Computed values

Calculations on the initial uptake of RuO4 after the inhibitor 1,3-dimethylimidazol-2-ylidene (100 Pa; a full layer wherever it stays) on clean Ru(0001) vs. amorphous SiO<sub>2</sub> with 4.1 OH/nm² (p<sub>precursor</sub> = 10 Pa) with transition-state theory on optB88-vdW//r2SCAN+rVV10 (no better than guessing on published processes) (remark: r2SCAN+rVV10 missed its lab check on sticking probabilities; first steps on ideal surfaces, not a film's selectivity; one patch of a glass that a learned potential made; the slab has a lower form; this approach missed its lab check on selectivity; uptake on Ru(0001) may be too high; uptake on SiO2 may be too high) yield a log10 of the Ru(0001)/SiO<sub>2</sub> uptake rate ratio at 150 °C of 9.3, a log10 of the Ru(0001)/SiO<sub>2</sub> uptake rate ratio at 250 °C of 8.2 and a log10 of the Ru(0001)/SiO<sub>2</sub> uptake rate ratio at 350 °C of 7.5.